First-principles data

Ga vacancy near the interface of Al2O3 on In0.5Ga0.5As(001) with As surface termination, 5.4 Å deep in In0.5Ga0.5As, interface 1, top As-terminated In0.5Ga0.5As(001)/Al2O3 interface / TASK (remark: one site in one model; the defect moves or rebonds away from this site; the same calculation in HSE06 missed its lab check) / Et − Ev (+1/-3), In0.5Ga0.5As: 0.44 eV